Crystal, System, Theory, Remark, Result
amorphous Ta2O5 with 4.7 OH per 100 Å² of surface, "MoO2Cl2 adsorbed on a full inhibitor layer of aniline (bound by aniline + OH* → C6H6N* + H2O; 3.9 per nm²), 1.27 nm² cell", r²SCAN+rVV10, one patch of a glass that a learned potential made; the slab has a lower form, "closest Mo···C contact, Mo of the molecule to C of an inhibitor 3.37 Å; z-position of the precursor Mo relative to the top heavy atom of the undisturbed layer -0.5 Å; Bader charge of the adsorbate -0.05 e"
bare copper(111), "MoCl5 adsorbed on a full inhibitor layer of pyridine (bound by pyridine → C5H4N* + ½ H2; 4.7 per nm²), less one molecule per cell,, 1.48 nm² cell", r²SCAN+rVV10, -, "closest Mo···C contact, Mo of the molecule to C of an inhibitor 2.66 Å; nearest-neighbour distance from the molecule's Cl to surface Cu 2.36 Å; z-position of the precursor Mo relative to the top heavy atom of the undisturbed layer -0.1 Å; Bader charge of the adsorbate -1.45 e"